First-principles data

With optB88-vdW//rev-vdW-DF2, we obtain for the reaction Hf(MeCp)2(NH2)* + H* → Hf(MeCp)(NH2)* + MeCpH* on Hf/N-terminated HfN(100) (MeCpH: 1-methylcyclopentadiene) (remark: this method puts whole depositions too far uphill) a reaction energy with each species adsorbed separately of 0.07 eV.
Calculations on an O atom (bonded to 2 In and 2 Ga; 3.41 Å from the defect) at interstitial H (charge -1; as H on metal; nearest metals Zn at 1.7 Å, Zn at 1.8 Å, Ga at 3.1 Å, Zn at 3.1 Å and Ga at 3.2 Å) in In-Ga-Zn oxide (amorphous, 3:2:1 metal atomic ratio) with HSE06 on r2SCAN geometries (remark: such values missed their lab check; a learned potential made the glass; usually not the lowest form at this charge) yield a ¹⁷O quadrupole coupling constant (C_Q) of 3.60 MHz.
With optB88-vdW//rev-vdW-DF2, we obtain for SiH3CH3(a) → SiH2CH3(a) + H(a) on Si-terminated NbSi2(10-12) predosed to a coverage of 5.2 I atoms/nm² (cell cross-section 1.53 nm^2) (remark: the same calculation in rev-vdW-DF2 missed its lab check on clean surfaces' barriers; the surface itself rearranges; the layer rearranges into a higher form than its reference, and a lower one may exist; any barrier to entering the layer is left out) an energy of the activated complex relative to the reactant in the gas phase of -0.30 eV.
With HSE06-D3(BJ), we obtain for the band of the symmetric N-H stretch of weakly hydrogen-bonded NH2 bonded to Si (2 modes per cell) at the reacting site after the step N-H* + HfCl4 → N-HfCl3* + HCl on SiO2(101) (α-cristobalite, 4.9 NH2/nm²) (supercell cross-section 1.6 nm²) (remark: such values missed their lab check in r2SCAN+rVV10; one of several forms of this termination; the product may have lower forms) an intensity-weighted harmonic frequency ΣI_iω_i/ΣI_i of 3519 cm-1.
Calculations on GaP (F-43m) (in shear on (111) along [11-2], other stresses relaxed) with PBEsol (remark: not checked against measurements; another distortion may set in much earlier) yield an engineering shear strain γ at the ideal shear strength of 31.5 %.
Calculations on Ir(CH2CHCH2)3(ads) → Ir(CH2CHCH2)2(CH2CCH2)(ads) + H(ads) on Ir(111) at an O precoverage of 5.0 nm⁻² (cell cross-section 1.61 nm^2) with rev-vdW-DF2 (remark: this method missed its lab check on clean surfaces' barriers; any barrier to entering the layer is left out) yield an energy of the activated complex relative to the reactant in the gas phase of -0.93 eV.
Calculations on HMe-amd adsorbed on Al/Ru-terminated RuAl(110) (HMe-amd: N,N'-dimethylacetamidine) with optB88-vdW//rev-vdW-DF2 (remark: the same calculation in rev-vdW-DF2 missed its lab check) yield an adsorption energy E_ads (negative = bound) of -2.03 eV and a formation energy (gas-phase references: CH4, NH3, H2) of 2.46 eV.
Calculations on diffusion of the pair of substitutional Mg and a vacancy on Al sites along the Σ5 (310)[001] symmetric tilt grain boundary in θ-CuAl2 with r2SCAN (remark: not checked against measurements) yield a segregation energy relative to the same defect in bulk CuAl2 (negative = favourable) of -0.71 eV.
With r2SCAN+rVV10//rev-vdW-DF2, we obtain for the reaction SiF4* → SiF3* + F* on Si-terminated TaSi2(10-12) precovered with 3.9 Cl per nm² (1.53 nm² cell) (remark: not checked against measurements) a reaction energy with each species adsorbed separately of -0.48 eV.
Calculations on a surface O atom (bonded to Hf, and to Si of the adsorbate; accepting an H bond from O; level with the adsorbate-free surface's top heavy atom) beside the adsorbed product of the step O-H* + SiH2(NEt2)2 → O-SiH2(NEt2)* + HNEt2 on hydroxylated (-111) face of monoclinic-phase HfO2 bearing 2.3 terminal and 2.3 bridging OH groups per square nanometer (coverage 0.76 × 10¹⁴ cm⁻²) with r2SCAN on r2SCAN+rVV10 geometries (remark: the product may have lower forms) yield a Bader effective charge of oxygen in the ground state of -1.50 e and a QTAIM charge of O in the presence of the core hole, including the hole's charge of -0.86 e.
With TASK on r2SCAN geometries, we obtain for W_Mg-doped MgZnO2 (Pmc21) at 12.5% site fraction, 2.6×10²¹ W/cm³ (chemically ordered alloy, periodic neutral impurities, r2SCAN lattice of the undoped host, spin-orbit coupling neglected) (remark: not checked against measurements; the host is distorted throughout the cell) an average energy of the spin-majority W d-derived level within the conduction band, referenced to the valence-band maximum of 5.40 eV, a majority-spin conduction-band W d level, bottom relative to E_VBM of 4.81 eV, an E_top(majority-spin W d, CB) − E_VBM of 7.10 eV, an occupation of the W d level in the conduction band in the majority-spin channel of 0.0 % and a localisation on the W atom of the majority-spin W d band in the conduction band of 54 %.
Calculations on InGaZnO4 (R3m) with La on 11.1% of the In sites (1.4×10²¹ cm⁻³) (crystal with Ga and Zn in separate layers, periodic array of neutral dopants, at the undoped r2SCAN lattice, no spin-orbit coupling) with LAK on r2SCAN geometries (remark: not checked against measurements) yield a free carriers per dopant in the host bands of 0.00.
With r2SCAN+rVV10, we obtain for a freestanding (100)-oriented Hf0.5Zr0.5O2 thin film 6 cation layers thick, cut from the ferroelectric orthorhombic Pca2_1 phase ([001] polar axis, Hf and Zr on alternating atomic planes, H2O adsorbed on both surfaces at 4 per 26 Å² each) (remark: this method missed its lab check; the bare film is only metastable) an average adsorption energy E_ads per H2O molecule, referenced to the clean slab (negative if favourable) of -1.176 eV.
Calculations on near-interface H interstitial in GeO2/Ge(001) (2.5 Å into the Ge from interface 2, bonded to 1 O at charge +1, bonded to 1 Ge at charge -1) with TASK (remark: one site in one model; one charge is only metastable; includes a wider rearrangement of the stack; the same calculation in HSE06 missed its lab check) yield an energy of the 0/-1 charge transition level above the valence-band maximum of germanium of -0.01 eV.
Calculations on a calcium atom occupying a molybdenum lattice site (CaMo) in 2H-MoSe2 (No. 194) with DD-RSH-CAM (remark: a further charge may be stable) yield a maximum stable charge state, q_max of 0.00 e.
With ωB97M-V//r2SCAN+rVV10, we obtain for AlN(0001) with three F for every four top Al atoms and adsorbed OH (coverage 1.00 × 10¹⁴ cm⁻², molecular state) (remark: not checked against measurements; the slab has an unscreened polarization field; a bond of the surface opens) an adsorption energy (negative if bound) of -2.33 eV.
With r2SCAN+rVV10, we obtain for the etch step (*N)(*O)2Si(NH2) + HCl(g) → (*N)(*O)2SiCl + NH3(g) (HCl replacing NH2) on amorphous Si2N2O with 1.7 NH2, 3.4 OH and 3.4 NH per nm² (at the Si that starts bonded to O at 1.63, O at 1.64, N at 1.71 and N at 1.72 Å, whose 1.71 Å bond breaks, 1.18 nm² cell) (remark: one patch of a glass that a learned potential made; one site of one small amorphous model; the saddle covers only a later part of the step; the surface is metastable, as it has a lower form; so low a frequency is only rough) a lower bound on the imaginary frequency of the transition state of 50 cm-1.
Calculations on gaseous SiH3(CF3) (name: (trifluoromethyl)silane) with G0W0@ωB97X-D3(BJ)//ωB97X-D3(BJ) yield an EB of occupied level 1 (numbered from the HOMO, degenerate levels grouped) of 12.6 eV, an EB of occupied level 2 (numbered from the HOMO, degenerate levels grouped) of 13.6 eV, an EB of occupied level 3 (numbered from the HOMO, degenerate levels grouped) of 15.2 eV, an EB of occupied level 4 (numbered from the HOMO, degenerate levels grouped) of 15.8 eV, an EB of occupied level 5 (numbered from the HOMO, degenerate levels grouped) of 16.8 eV and an EB of occupied level 6 (numbered from the HOMO, degenerate levels grouped) of 17.8 eV.
With r2SCAN with half a core hole, we obtain for an O atom (neighbours Zn at 2.07 Å (which has 4 O), In at 2.14 Å (6 O), In at 2.18 Å (5 O), In at 2.25 Å (5 O)) in amorphous indium zinc oxide with an atomic In:Zn ratio of 2:1 (pristine, quenched model 3, 1 eV broadening, energies calibrated against the measured ZnO peak) (remark: such values missed their lab check; a learned potential made the glass) a photon energy at which the O K-edge absorption cross section first reaches 0.25 Mb of 531.38 eV, a center of gravity of the O K-edge absorption from 528 to 548 eV of 538.48 eV, an energy position of peak 1 of 3 in the O K-edge X-ray absorption near-edge structure of 533.6 eV, a photon energy of O K-edge absorption peak 2 of 3 of 541.1 eV and an O K-edge XAS peak energy E_peak (3rd of 3) of 544.1 eV.
With r2SCAN ΔSCF on r2SCAN+rVV10 geometries, we obtain for a C atom (in C5H7O2; bonded to O and 2 C; one of 2 alike) of reacted acetylacetone (enol) (split into C5H7O2 (on Si) and H (on Si)) on bare Si(111), with adatoms and rest atoms (2×2) (coverage 0.65 per nm²) (remark: not checked against measurements; the real surface's full reconstruction is left out; other products may be lower) an initial-state part of the C 1s shift (relative to C bonded to O and 2 C in gaseous Hacac, C-O 1.25 Å, C-C 1.43 to 1.50 Å) of 1.85 eV.
Calculations on an O atom (bonded to 3 Ga; 3.53 Å from the defect) at interstitial H (charge -1; as a hydroxyl; nearest metals Ga at 2.5 Å, Ga at 2.5 Å, Ga at 2.7 Å, Ga at 2.9 Å and Ga at 3.1 Å) in amorphous Ga2O3 with LAK on r2SCAN geometries (remark: such values missed their lab check; a learned potential made the glass; metals trap two of the electrons) yield a ¹⁷O quadrupole coupling constant (C_Q) of 4.01 MHz.
With RPBE//r2SCAN+rVV10, we obtain for the etch step *Al + *OH + HF(g) → *Al-F + H2O(g) (HF turning OH into H2O; once the site has reacted with 1 HF) on Al2O3(1-102) (α phase, clean surface) (supercell cross-section 1.22 nm²) (remark: not checked against measurements) a ΔE_ads prior to reaction (< 0 when bound) of -0.84 eV, an energy of reaction for infinitely separated reactants and products of 1.02 eV and an adsorbed product complex energy with respect to the isolated reactants of -0.31 eV.
Calculations on an O atom (bonded to 2 Ga; to 3 Ga without the defect; 3.54 Å from the defect) at an O vacancy holding one H (charge -1; as H on metal; the missing O was bonded to 3 Ga; nearest metals Ga at 1.8 Å, Ga at 1.8 Å, Ga at 2.6 Å, Ga at 3.4 Å and Ga at 3.5 Å) in amorphous indium gallium oxide with an atomic In:Ga ratio of 1:5 with HSE06 on r2SCAN geometries (remark: such values missed their lab check; a learned potential made the glass; metals trap two of the electrons, and in HSE06 such forms are almost never as stable as charge +1; includes a lasting rearrangement of the glass; the sign means little, as η is near 1) yield a ¹⁷O quadrupole coupling constant (C_Q) of -5.49 MHz.
With HISS, we obtain for interstitial zirconium (Zr(i)) in monoclinic ZrO2 (No. 14) (spin state with total moment 0 μB for defect charge 0 and 1 μB for defect charge -1, metastable form of the defect at charge 0) an offset ΔQ of the potential energy curve minima for charge states 0 and -1 of 8.98 amu^½ Å and a maximum displacement of any atom between the q = 0 and q = -1 geometries of 0.79 Å.
With HISS + transition-state theory with a kT/h prefactor, we obtain for near-interface O vacancy in Al2O3/GaN(0001) (4.8 Å into the amorphous Al2O3 from interface 1, the Ga face, (0001), of GaN against Al2O3, total charge +2, reaction: H in the O vacancy + H on a nearby anion → the vacancy + H2) (remark: one path at one site in one model; not checked against measurements) an order of magnitude, log10(k/s⁻¹), of the forward rate with zero-point vibrational energy correction at 125 °C of -1.8, an order of magnitude, log10(k/s⁻¹), of the forward rate with zero-point vibrational energy correction at 400 °C of 4.5, a log10 of the ZPE-corrected reverse rate constant in s⁻¹ at 125 °C of 8.1 and a log10 of the ZPE-corrected reverse rate constant in s⁻¹ at 400 °C of 10.3.
Calculations on t-phase HfO2 (space group P42/nmc) with 3.12 cation% La and 3.12 cation% V (stress-free, Hf30LaVO64 SQS supercell, one configuration) with HSE06 on r2SCAN+rVV10 geometries (remark: not checked against measurements; the tetragonal cell is distorted, and is tetragonal only on average) yield a calculated bandgap energy (counting any defect levels) of 3.9 eV.
Calculations on a surface Si atom (bonded to 3 N, and to O of the adsorbate; 0.5 Å above the adsorbate-free surface's top heavy atom) beside intact adsorbed acetic acid on bare (10-10) β-Si3N4 (coverage 0.76 × 10¹⁴ cm⁻²) with r2SCAN ΔSCF on r2SCAN+rVV10 geometries (remark: its lab check passed, but had no case like this; at best metastable, as a reacted form is lower; a bond of the surface opens) yield a binding energy Eb of the silicon 2p3/2 level with respect to the vacuum level of the surface without adsorbates (calibrated to one measured line) of 107.60 eV, a XPS chemical shift of Si 2p3/2 from the substrate component of 0.21 eV, an initial-state contribution to the Si 2p3/2 core-level shift relative to the substrate peak of -0.02 eV and a final-state term of ΔEB(Si 2p3/2) relative to the substrate peak of 0.23 eV.
Calculations on vacancy-assisted silver migration in ScAl (No. 221) (substitutional on the Sc site, paired with a Sc vacancy, chemical potentials limited by the elemental phases or spontaneous vacancy formation, competing compounds neglected) with optB86b-vdW on r2SCAN geometries (remark: the same calculation in r2SCAN missed its lab check; the whole cell distorts, so it may depend on the cell's size; an upper bound; diffusion in real samples may be far faster) yield a Sc-rich activation energy for diffusion via equilibrium vacancies of 2.60 eV and an Al-rich activation energy for diffusion via equilibrium vacancies of 1.64 eV.
With HSE06, we obtain for the gallium–beryllium complex (GaSi–BeSi) in 4H-SiC (minimum-energy configuration at every charge state) (remark: the spin is unsure; the pair may not be bound; not checked against measurements) a (-1/-2) charge transition level above the VBM at -1.5% hydrostatic volume change of 1.014 eV, a (-1/-2) charge transition level above the VBM at +1.5% hydrostatic volume change of 0.995 eV, an ε(-1/-2) − E_VBM at +2% biaxial (001) strain of 0.843 eV, a (-1/-2) charge transition level above the VBM at -1% strain under uniaxial stress along [100], most favorable defect orientation of 1.006 eV and a (-1/-2) charge transition level above the VBM at +1% strain under uniaxial stress along [100], most favorable defect orientation of 0.975 eV.
Calculations on interstitial N in zinc-blende ZnS (F-43m) with HSE06 yield a N–S nearest-neighbour bond length for charge +1 of 1.57 Å, a N–S nearest-neighbour bond length for charge 0 of 1.65 Å and a N–S nearest-neighbour bond length for charge -1 of 1.69 Å.
With rev-vdW-DF2 on r2SCAN+rVV10 geometries, we obtain for the reaction Al-O + H2 → Al-H + H-O of one molecule with one Al-O bond in amorphous LaAlO3 (at one 1.78 Å bond picked as typical, with the attacked Al bonded to 4 O, and the leaving O to 2 Al and 1 La at angles of 114° and 122° to the bond) (remark: not checked against measurements; a learned potential made the glass; the search is unsure in glasses with a metal) an energy of the pre-reaction complex relative to the gas-phase molecule and the bare glass of 0.18 eV.
Calculations on fluorine substituting for oxygen in amorphous gallium zinc oxide with Ga:Zn = 1:1 (at the oxygen site bound to gallium at 1.86 and 1.87 Å and to zinc at 1.93 Å before defect formation) with HSE06 (remark: a learned potential made the glass; not checked against measurements; one site in one model) yield a Fermi level, counted upwards from the conduction band minimum, at which the ion takes two electrons and parts into a neutral O vacancy and a distant ion (charge +1) of -0.25 eV.